Computed values

[r2SCAN] AgInSeTe (R3m), As substituting for Te, 1 in 7: substitutional energy = 0.70 eV
[HSE06] F6 Fe1 Fr3 (Fm-3m), (110) face, 10.1 Å thin film: CBM depth below vacuum = 2.05 eV
[r2SCAN+rVV10] Pb1 Te2 (Pa-3), (001) face, 7.6 Å thin film: surface formation energy = 0.23 J m⁻²
[HSE06] Ag2 Nb1 Pd9 (P4/mmm), neutral Pd on the Ag site, simulation box of 24 atoms: DOS near E_F (about ±0.4 eV) = 0.546 states/eV per atom
[HSE06] Au1 Nb1 (Cmme), vanadium-for-Nb substitution, 1 out of 16: DOS near E_F (about ±0.4 eV) = 0.523 states/eV per atom
[rMS-RPBEl] Ag1 Au1 In4 Yb2 (Amm2): DOS near E_F (about ±0.4 eV) = 0.327 states/eV per atom
[PET-MAD-S 1.6+D3(BJ) (machine-learned potential)] Mg2 O3 Zn1 (P4/mmm), Cd-for-Zn substitution, 1 out of 8: substitutional energy = 1.40 eV
[DD-PBE0] Ba3 Hf2 O7 (I4/mmm), Y-for-Ba substitution (9-fold site), 1 out of 6: calculated max. energy gap near E_F = 3.904 eV, calculated electronic gap between occupied and empty levels = 1.210 eV, total magnetic moment per cell = 1 Bohr magnetons, largest local magnetic moment (spin contribution) = 0.228 Bohr magnetons
[r2SCAN] Al3 Cu2 Sr4 (C2/m): θ_D from elastic constants = 238.1 K
[HSE06] TaNbIn (I4mm), (100) surface, 6.9 Å film (remark: doubtful: it includes the strain energy of another functional's geometry): surface formation energy = 2.33 J m⁻²
[HISS] Co1 Ga1 Pt1 Ti1, (100) slab, thickness ≈ 10 Å, Al substituted for the outermost Ga: DOS near E_F (about ±0.2 eV) = 0.451 states/eV per atom
[PBEsol] Ag1 F2 Ni1 (R-3m): net magnetic moment μ = 0.48 μB/atom